AlAs2B3N2 (space group No. 35) by r2SCAN+SOC -> average volume per atom 11 Å3/atom
intermetallic MoAg (space group No. 11) by EAM (force field) (remark: doubtful) -> bulk modulus B0 125 GPa